Crystal & Space group & Method & Computed direct gap E$_g$^dir [eV] & Computed band-gap energy (incl. SOC) [eV] \\
\hline
Sr$_3$GeSe$_4$ & Pmn2$_1$, #31 & HSE06 & 2.51 & 2.49 \\